First-principles data

ordered SnS0.25Se0.75 in #9; MACE-MPA-0 (machine-learned potential) (remark: doubtful: it includes the strain energy of another functional's geometry); energy relative to the ordered Pm structure: -0.936 meV/atom
ordered Mg0.25Zn0.75O in #8, Cm-ordered, unlike-pair fraction 46%; DFT-PBE; energy relative to the ordered Pm structure: -0.570 meV/atom
MgZnO2 in Cm, Cm order; DFT-PBE; energy relative to the ordered Pm structure: -2.957 meV/atom
MoSeTe in Amm2; SevenNet-0 (machine-learned potential) (remark: doubtful: it includes the strain energy of another functional's geometry); energy relative to the ordered Pm structure: 10.68 meV/atom
Pt2SSe3 in P1; PW91 (remark: doubtful: it includes the strain energy of another functional's geometry); energy relative to the ordered Pm structure: -0.236 meV/atom
ordered PbS0.375Se0.625 in #10; DFT-PBEsol; energy relative to the ordered Pm structure: -2.277 meV/atom
CaPbZrTiO6 in #39; DFT (r2SCAN) (remark: doubtful: it includes the strain energy of another functional's geometry); energy relative to the ordered Pm structure: 3.441 meV/atom
Zr2NbCN2 in Cm, Cm order with 44% unlike pairs; MACE-MPA-0 (machine-learned potential); energy relative to the ordered Pm structure: -13.84 meV/atom
ordered Ga0.25Al0.75N in #8, Cm-ordered, unlike-pair fraction 46%; DFT-PBEsol; energy relative to the ordered Pm structure: -0.653 meV/atom
TaNbC in #11; WC (remark: doubtful: it includes the strain energy of another functional's geometry); energy relative to the ordered Pm structure: 1.475 meV/atom
ordered W0.375Mo0.625N in #25, Pmm2-ordered, unlike-pair fraction 44%; PET-OMat-S (machine-learned potential); energy relative to the ordered Pm structure: 0.162 meV/atom
ScAlB2N4 in #1, P1-ordered, unlike-pair fraction 56%; DFT (r2SCAN) (remark: doubtful: it includes the strain energy of another functional's geometry); energy relative to the ordered Pm structure: -301.6 meV/atom
ordered Ga0.75Al0.25As in #8, Cm-ordered, unlike-pair fraction 46%; DFT-PBEsol; energy relative to the ordered Pm structure: 0.174 meV/atom
In2SeS in C2/m; rev-vdW-DF2; energy relative to the ordered Pm structure: 2.370 meV/atom
Bi3SbTe6 in #12; GFN1-xTB (tight binding); energy relative to the ordered Pm structure: -5.461 meV/atom
HfMoO5 in #8, Cm-ordered, unlike-pair fraction 71%; WC (remark: doubtful: it includes the strain energy of another functional's geometry); energy relative to the ordered Pm structure: -29.89 meV/atom
TaNbO5 in #1, P1-ordered, unlike-pair fraction 67%; SevenNet-l3i5 (machine-learned potential) (remark: doubtful: the cells may differ in a second way, such as a distortion that only some of them made, so their differences needn't come from the stated change); energy relative to the ordered Pm structure: -7.032 meV/atom
CdMgHg2STe3 in #25; hybrid DFT (HSE06) (remark: doubtful: it includes the strain energy of another functional's geometry); energy relative to the ordered Pm structure: -26.98 meV/atom
BiSb3Te6 in #12; PBE+D3 (remark: doubtful: it includes the strain energy of another functional's geometry); energy relative to the ordered Pm structure: -0.308 meV/atom
Zr2CN in #58; SCAN (remark: doubtful: it includes the strain energy of another functional's geometry); energy relative to the ordered Pm structure: 4.418 meV/atom
Hf2CN in Pmmm; TPSS (remark: doubtful: it includes the strain energy of another functional's geometry); energy relative to the ordered Pm structure: -6.393 meV/atom
ScInAl2N4 in #1, P1-ordered, unlike-pair fraction 56%; MS2 (remark: doubtful: it includes the strain energy of another functional's geometry); energy relative to the ordered Pm structure: -9.805 meV/atom
Cd2SSe in Pmc21, Pmc21 order with 67% unlike pairs; Stillinger-Weber (force field); energy relative to the ordered Pm structure: -1.216 meV/atom
TaSbO5 in #1, P1-ordered, unlike-pair fraction 33%; DFT-PBEsol; energy relative to the ordered Pm structure: -17.07 meV/atom
HfWO5 in #12, Cm-ordered, unlike-pair fraction 71%; DFT (r2SCAN) (remark: doubtful: it includes the strain energy of another functional's geometry); energy relative to the ordered Pm structure: -41.99 meV/atom
ordered GeS0.25Se0.75 in #2; DFT (r2SCAN) (remark: doubtful: it includes the strain energy of another functional's geometry); energy relative to the ordered Pm structure: -0.673 meV/atom
ordered GeS0.5Se0.5 in #31; rVV10; energy relative to the ordered Pm structure: 1.292 meV/atom
GaAlN2 in R3m, R3m order with 50% unlike pairs; SevenNet-0+D3(BJ) (machine-learned potential); energy relative to the ordered Pm structure: 1.475 meV/atom
Ga3AlSb4 in Cc; AM05 (remark: doubtful: it includes the strain energy of another functional's geometry); energy relative to the ordered Pm structure: -0.023 meV/atom
InBPAs in #25; PET-OMat-S (machine-learned potential); energy relative to the ordered Pm structure: -5.188 meV/atom
GaAlNAs in #8, Cm-ordered, unlike-pair fraction 58%; DFT-PBE (remark: doubtful: it includes the strain energy of another functional's geometry); energy relative to the ordered Pm structure: -0.849 meV/atom